Simulation summary

1. amorphous In-Ga-Zn oxide (In:Ga:Zn = 1:3:2), O atom (bonded to 1 In and 2 Ga at 1.82 to 2.15 Å), defect-free, quenched sample 6: r2SCAN with semicore states (remark: such values missed their lab check; a learned potential made the glass) C_Q(¹⁷O) 4.24 MHz
2. amorphous In-Ga-Zn-O (In:Ga:Zn = 2:1:3), O atom (bonded to 1 In, 1 Ga and 2 Zn; 3.99 Å from the defect) at interstitial H (charge +1; as a hydroxyl; nearest metals In at 2.4 Å, Zn at 2.4 Å, Zn at 2.5 Å, Zn at 2.6 Å and Zn at 2.7 Å): HSE06 on r2SCAN geometries (remark: such values missed their lab check; a learned potential made the glass) C_Q(¹⁷O) 2.44 MHz
3. a-InGaO (In:Ga = 3:1), O atom (bonded to 3 In and 1 Ga; 2.70 Å from the defect) at an O vacancy with one H 2.3 Å away (charge -1; as H on metal; the missing O was bonded to 4 In; the metals nearest to the vacant site are Ga at 1.6 Å, In at 2.2 Å, In at 2.3 Å, In at 2.6 Å and In at 3.7 Å): LAK on r2SCAN geometries (remark: such values missed their lab check; a learned potential made the glass; it may ionize in a larger cell; metals trap two of the electrons, and in HSE06 such forms are almost never as stable as charge +1) C_Q(¹⁷O) 3.34 MHz
4. amorphous In-Ga-Zn-O (In:Ga:Zn = 2:3:1), O atom (bonded to 2 In and 1 Ga; 2.76 Å from the defect) at an O vacancy holding one H (charge +1; as H on metal; the missing O was bonded to 2 In and 2 Ga; nearest metals In at 2.1 Å, Ga at 2.2 Å, Ga at 2.4 Å, In at 2.5 Å and Zn at 2.9 Å): LAK on r2SCAN geometries (remark: such values missed their lab check; a learned potential made the glass) C_Q(¹⁷O) 4.64 MHz
5. a-GaZnO (Ga:Zn = 1:2), O atom (bonded to 1 Ga and 3 Zn; 2.55 Å from the defect) at an O vacancy (charge 0; the missing O was bonded to 1 Ga and 3 Zn; nearest metals Ga at 1.4 Å, Zn at 1.6 Å, Zn at 2.2 Å, Zn at 2.3 Å and Zn at 3.2 Å): HSE06 on r2SCAN geometries (remark: such values missed their lab check; a learned potential made the glass) C_Q(¹⁷O) 3.11 MHz
6. a-GaZnO (Ga:Zn = 2:1), O atom (bonded to 2 Ga and 1 Zn at 1.85 to 1.90 Å) (the higher in coupling of 2 such), quenched sample no. 3, free of defects: LAK on r2SCAN geometries (remark: such values missed their lab check; a learned potential made the glass) C_Q(¹⁷O) 5.30 MHz
7. amorphous In-Ga-Zn-O (In:Ga:Zn = 4:1:1), O atom (bonded to 2 In and 1 Ga; 3.20 Å from the defect) at interstitial H (charge -1; as H on metal; nearest metals In at 1.8 Å, In at 3.1 Å, In at 3.4 Å, In at 3.5 Å and In at 3.5 Å): HSE06 on r2SCAN geometries (remark: such values missed their lab check; a learned potential made the glass; usually not the lowest form at this charge) C_Q(¹⁷O) 5.41 MHz
8. a-InGaO (In:Ga = 1:2), O atom (bonded to 2 In and 2 Ga at 1.93 to 2.25 Å), quenched sample no. 6, free of defects: r2SCAN with semicore states (remark: such values missed their lab check; a learned potential made the glass) C_Q(¹⁷O) 3.07 MHz
9. glassy Ga$_{2}$O$_{3}$, O atom (bonded to 3 Ga at 1.83 to 2.03 Å), quenched sample no. 5, free of defects: r2SCAN with semicore states (remark: such values missed their lab check; a learned potential made the glass) C_Q(¹⁷O) 4.77 MHz
10. amorphous In-Ga-Zn-O (In:Ga:Zn = 10:1:1), O atom (bonded to 2 In and 1 Ga at 1.82 to 2.14 Å), quenched sample no. 5, free of defects: r2SCAN with semicore states (remark: such values missed their lab check; a learned potential made the glass) C_Q(¹⁷O) 3.43 MHz
11. amorphous In-Ga-Zn-O (In:Ga:Zn = 2:1:2), O atom (neighbours Ga at 1.84 Å (which has 4 O), Zn at 2.02 Å (5 O), Zn at 2.04 Å (4 O); 2.44 Å from the defect) at interstitial H (charge -1; as H on metal; nearest metals Zn at 1.7 Å, Ga at 2.0 Å, Zn at 2.0 Å, Ga at 3.1 Å and Zn at 3.2 Å): LAK on r2SCAN geometries (remark: such values missed their lab check; a learned potential made the glass; usually not the lowest form at this charge) C_Q(¹⁷O) 4.51 MHz, quadrupolar asymmetry parameter η$_{Q}$ 0.07
12. amorphous In-Ga-Zn-O (In:Ga:Zn = 1:3:6), O atom (bonded to 1 Ga and 3 Zn at 1.88 to 2.09 Å), quenched sample no. 5, free of defects: LAK on r2SCAN geometries (remark: such values missed their lab check; a learned potential made the glass) C_Q(¹⁷O) 2.69 MHz
13. amorphous In-Ga-Zn-O (In:Ga:Zn = 3:2:1), O atom (bonded to 2 Ga and 1 Zn; 3.59 Å from the defect) at an O vacancy (charge 0; the missing O was bonded to 2 In, 1 Ga and 1 Zn; nearest metals In at 1.7 Å, Ga at 1.8 Å, Zn at 2.2 Å, In at 2.4 Å and In at 3.4 Å): HSE06 on r2SCAN geometries (remark: such values missed their lab check; a learned potential made the glass) C_Q(¹⁷O) 5.73 MHz
14. a-InZnO (In:Zn = 1:2), O atom (bonded to 1 In and 3 Zn; 3.02 Å from the defect) at interstitial H (charge -1; as H on metal; nearest metals Zn at 1.6 Å, Zn at 1.7 Å, Zn at 3.2 Å, Zn at 3.2 Å and Zn at 3.2 Å): DFT-r2SCAN (remark: such values missed their lab check; a learned potential made the glass; usually not the lowest form at this charge) C_Q(¹⁷O) -2.14 MHz, quadrupolar asymmetry parameter η$_{Q}$ 0.13
15. amorphous In-Ga-Zn oxide (In:Ga:Zn = 5:1:6), O atom (bonded to 4 In; 2.80 Å from the defect) at interstitial H (charge -1; as H on metal; nearest metals In at 1.8 Å, In at 1.9 Å, In at 2.8 Å, Ga at 3.1 Å and In at 3.5 Å): DFT-r2SCAN (remark: such values missed their lab check; a learned potential made the glass; usually not the lowest form at this charge; includes a lasting rearrangement of the glass) C_Q(¹⁷O) 3.08 MHz, quadrupolar asymmetry parameter η$_{Q}$ 0.48
16. low-density amorphous structure of InGaZnO$_{4}$ at 5.24 grams per cubic centimetre, O atom (bonded to 1 Ga and 2 Zn; 3.41 Å from the defect) at interstitial H (charge +1; as a hydroxyl; nearest metals Zn at 2.4 Å, Zn at 2.4 Å, Zn at 2.7 Å, In at 2.8 Å and Ga at 2.9 Å): LAK on r2SCAN geometries (remark: such values missed their lab check; a learned potential made the glass; includes a lasting rearrangement of the glass; the sign means little, as η is near 1) C_Q(¹⁷O) -3.72 MHz